Formula; System; Method; Remark; Result
Si3N4/Al0.25Ga0.75N (polar faces); "N atom (bonded to 1 H at 1.02 Å and 2 Si at 1.75 to 1.81 Å; 2.7 Å from the defect's centre; 2.2 Å into the amorphous Si3N4 from the interface at the N face (000-1) of Al0.25Ga0.75N) at an N vacancy (charge -1; 3.7 Å into the amorphous Si3N4 from the interface at the N face (000-1) of Al0.25Ga0.75N) in a stack"; HSE06 ΔSCF; "atoms' shifts narrowly missed their lab check; one small model of the interface"; core-level N 1s binding-energy shift (relative to the same atom without the defect) -0.29 eV
α-cristobalite SiO2(101) with 4.9 Q³ silanols/nm²; "N atom (in CuH3N2; bonded to H, N and Cu) of the adsorbed product of the step O-Cu(hfac)* + N2H4 → O-Cu(NHNH2)* + Hhfac (earlier: Cu(hfac)2 binds at O-H and loses hfac as Hhfac), coverage 0.61 per nm²"; PBEsol ΔSCF on r²SCAN+rVV10 geometries; "not checked against measurements; the product may have lower forms; less sure, as electrons probably drifted into a level that the hole pulls down; about the mean of a spin-split line"; core-level N 1s binding-energy shift (relative to N bonded to 2 H and N in gaseous N2H4) -0.02 eV